DFT results

Compound & Method & Remark & Dissociation energy at 0 K [eV] \\
\hline
gas-phase dissociation SiMe2Cl2⁻ → SiMe2Cl + Cl⁻ & ωB97M-V//ωB97X-D3(BJ) & not checked against measurements; the ion is at best metastable & 1.25 \\